Computed values

magnesium cadmium zinc sulfide MgCdZn2S4 (space group #82); at 0 K, r2SCAN; largest clamped Pockels coefficient r 2.02 pm/V; largest clamped n³r over the permittivity along the field 2.76 pm/V; clamped n³r in the best direction 22.4 pm/V
Ga11O15N (space group #1); at 0 K, r2SCAN; largest clamped Pockels coefficient r 0.66 pm/V; largest clamped n³r over the permittivity along the field 0.43 pm/V; clamped n³r in the best direction 5.2 pm/V